Crystal  Space group  System  Functional  Remark  Result
Sc2Pd3Al  P-3m1  (10-10) surface, 11.7 Å film  r²SCAN-L  doubtful: it includes the strain energy of another functional's geometry  surface energy σ 1.42 J/m2
IrCo  P-6m2  (11-20) surface, 5.3 Å film  GGA-PBEsol  -  DOS near E_F (about ±0.2 eV) 1.396 states/eV per atom; spin polarization P close to the Fermi level -18.10 %; largest local magnetic moment (spin contribution) 1.823 Bohr magnetons
intermetallic Pd3Ni7  No. 12  (100) slab, 12.7 Å slab  HSE06  doubtful: the cells may be in different spin or electronic states, so their differences needn't come from the stated change  total magnetic moment per atom 0.71 μB/atom
Ti2Sn  P63/mmc  Bi substituting for Ti (11-fold site), 1 in 24  optB86b-vdW  doubtful: it includes the strain energy of another functional's geometry  substitution energy 2.87 eV